DFT results

formula; space group; functional; remark; result
BaSrHf2O6; Fm-3m; r2SCAN; -; "modulus of elasticity in shear 108 GPa; tensile modulus 269 GPa"
K2CuV2O6(O2); P21; r²SCAN+U; the magnetic order is undecided; "maximum local magnetic moment 0.62 Bohr magnetons; μ_0M_s 0.06 T; lowest energy among non-FM spin configurations, referenced to FM -1 meV per magnetic atom"